First-principles data

a thermal average over PBEsol's bands (fitted to HSE06's) run on BaSr4O5 (C2/m) finished: HSE06 conductivity effective mass of electrons = 0.540 m₀
HSE06+D3 run on CdSnI4 (R-3m) finished: calculated direct band gap = 2.49 eV, calculated energy gap including spin-orbit interaction = 2.05 eV, density ρ = 5.64 g/cc, energy above the lowest-energy combination of other phases = 10 meV atom⁻¹